{"formula": "Ga5As4Sb", "sg": "I-4", "case": "(100) surface, 13.6 Å film", "xc": "sX-LDA", "calculated smallest direct gap [eV]": 1.276}
{"formula": "HgHI", "sg": "P1, No. 1", "case": "2D sheet, 2L", "xc": "HSE06+D3", "remark": "doubtful", "electron affinity [eV]": 4.10}
{"formula": "Ba₃RuCu₂O₉", "sg": "P3̄m1, No. 164", "case": "neutral vacancy on the O sublattice (next to 2 Cu), 30-atom supercell, elemental reference states", "xc": "MACE-MPA-0 (machine-learned potential)", "formation energy [eV]": 0.34}
{"formula": "barium hafnium sulfide", "sg": "Cmmm, No. 65", "case": "Se replacing S (6-fold site), 1 out of 18", "xc": "RS-DDH", "calculated widest gap near the Fermi level [eV]": 1.670, "calculated gap between filled and empty levels [eV]": 1.670}
{"formula": "TiPt₈", "case": "(100)-cut slab, ~8 Å thick", "xc": "r2SCAN", "density of states within about 0.2 eV of the Fermi level [states/eV per atom]": 1.094}
{"formula": "stannite Cu₂HgGeS₄", "case": "Re replacing Cu, 1 out of 8", "xc": "PBEsol", "remark": "doubtful: the moment doesn't fit the electron count, so bands are partly filled on this k-mesh", "net spin moment of the cell [μB]": 0.659, "largest spin moment on one atom [μB]": 0.199}
{"formula": "4Hb-tantalum(IV) selenide", "sg": "P6₃/mmc, No. 194", "case": "Fe replacing Ta (site 2 of 2), 1 out of 12", "xc": "HSEsol", "density of states within about 0.4 eV of the Fermi level [states/eV per atom]": 0.356}
{"formula": "LaIn₂BiSe₄", "sg": "P2/m, No. 10", "case": "As replacing Se (next to 2 Bi, 3 In and 1 La), 1 out of 16", "xc": "r2SCAN", "calculated gap between filled and empty levels [eV]": 0.000, "calculated widest gap near the Fermi level [eV]": 0.239}
{"formula": "V₄Cr₃", "sg": "Cm, No. 8", "case": "(010) facet, thickness t = 5.8 Å", "xc": "MS-PBEl", "work function [eV]": 3.84}
{"formula": "YTe₂", "case": "(100)-cut slab, about 11 Å thick, with sulfur in place of the outermost tellurium", "xc": "HSEsol", "calculated band gap [eV]": 0.00}
{"formula": "ordered HfVSi₀.₅Ge₀.₅", "sg": "Cmcm, No. 63", "xc": "PBEsol", "remark": "doubtful: it relaxed to a cell whose proportions differ from the given one's by over 8%", "volume [Å³/atom]": 15.8}
{"formula": "Ti5VPd3", "sg": "Fmm2", "xc": "PBEsol", "calculated band gap [eV]": 0.00}